First-principles data

When an isolated sheet of PtSn2HfSe8 (Cm) (1L) is calculated with HLE17, the electron affinity is 6.19 eV. We ran DFT (LDA) on the (010) surface of FeAsTe (P21/c) (12.1 Å film) and found that its electron affinity is 4.94 eV. We ran SOGGA on the (010) surface of SrAu2SnSe4 (I222) (11.8 Å film) and found that its electron affinity is 4.16 eV. When the (11-20) face of CuCaSb (P63/mmc) (4.4 Å thick layer) is calculated with DFT (r2SCAN), the electron affinity is 2.95 eV. When the (100) surface of AgTlI2 (I4/mcm) (12.3 Å film) is calculated with DFT (r2SCAN), the electron affinity is 4.38 eV. When an isolated sheet of ZrGeSSe3 (Cmc21) (1L) is calculated with rev-vdW-DF2, the electron affinity is 4.20 eV. We ran LDA+U on an isolated sheet of VOF2 (Imm2) (2 layers thick) and found that its electron affinity is 5.85 eV. When the (001) face of NbLuO4 (C2/m) (13.5 Å thick layer) is calculated with DFT (PBEsol), the electron affinity is 4.29 eV. When an isolated sheet of TaSe2H (R3m) (3 layers thick) is calculated with HSE06+D3 (remark: doubtful), the electron affinity is 3.55 eV. We ran r²SCAN+rVV10 on the (110) face of PbRa2TeO6 (Fm-3m) (6.2 Å thick layer) and found that its electron affinity is 2.47 eV. When the (010) face of InScN2 (Pmc21) (18.3 Å thick layer) is calculated with LAK, the electron affinity is 3.73 eV. We ran r²SCAN+SOC on the (001) face of AgScSe2 (P212121) (13.1 Å thick layer) and found that its electron affinity is 4.96 eV. We ran r²SCAN+rVV10 on the (100) face of Sn2Pb3SeTe4 (Imm2) (8.9 Å thick layer) and found that its electron affinity is 3.89 eV. We ran DFT (r2SCAN) on the (001) surface of Ba2PN3 (P-1) (18.8 Å film) and found that its electron affinity is 1.15 eV. We ran r²SCAN+D3(BJ)+SOC on the (001) face of InSc2N3 (Pmmn) (9.6 Å thick layer) and found that its electron affinity is 4.51 eV. When the (100) face of AlAg2BO4 (I-4) (4.8 Å thick layer) is calculated with DFT (r2SCAN), the electron affinity is 3.15 eV. When the (110) face of WHfO4 (I41md) (4.8 Å thick layer) is calculated with DFT (r2SCAN), the electron affinity is 4.25 eV. When the (100) face of MgTe (P42/mnm) (7.8 Å thick layer) is calculated with hybrid DFT (HSE06), the electron affinity is 2.85 eV. When the (100) face of Zn2CdPbSe4 (I-4) (12.2 Å thick layer) is calculated with hybrid DFT (HSE06) (remark: doubtful: the cells may differ in a second way, such as a distortion that only some of them made, so their differences needn't come from the stated change), the electron affinity is 4.09 eV. We ran DFT (r2SCAN) on the (100) face of SnAu2SrS4 (I222) (9.7 Å thick layer) and found that its electron affinity is 3.94 eV. When the (100) surface of KFeAgF6 (C2) (5.9 Å film) is calculated with DFT (r2SCAN), the electron affinity is 6.42 eV. We ran DFT (r2SCAN) on the (11-20) face of Hg2CdMgTe4 (R3m) (6.9 Å thick layer) and found that its electron affinity is 3.81 eV. We ran HSE06@PBE on the (010) face of KO3I (P21/m) (9.6 Å thick layer) and found that its electron affinity is 2.67 eV. When the (11-20) surface of MgCuAs (P3m1) (6.2 Å film) is calculated with DFT (PBEsol), the electron affinity is 4.30 eV. We ran r²SCAN+rVV10 on the (100) face of PbO (P212121) (7.9 Å thick layer) and found that its electron affinity is 2.86 eV. We ran r²SCAN+D3(BJ) on the (11-20) face of ZnHg3CdTe5 (R3m) (6.8 Å thick layer) and found that its electron affinity is 3.92 eV. We ran hybrid DFT (HSE06) on the (010) face of K2HSBr (P21/m) (9.6 Å thick layer) and found that its electron affinity is 1.49 eV. When the (10-10) face of Pb3MgS4 (R-3m) (5.8 Å thick layer) is calculated with DFT (LDA), the electron affinity is 4.60 eV. When the (001) face of AgNO3 (P21212) (15.3 Å thick layer) is calculated with DFT (LDA), the electron affinity is 4.71 eV. When a film, in (010) orientation, of GaNaK2As2 (with a thickness of about 7 Å) is calculated with hybrid DFT (HSE06), the electron affinity is 1.13 eV. When a neutral Te vacancy (site 3 of 5) in a sheet of Bi2Sb2STe5 (20-atom cell) is calculated with DFT (PBEsol) (remark: doubtful), the electron affinity is 4.41 eV. When the (10-10) surface of Al3As2Sb (P63mc) (7.1 Å film) is calculated with hybrid DFT (HSE06), the electron affinity is 3.67 eV.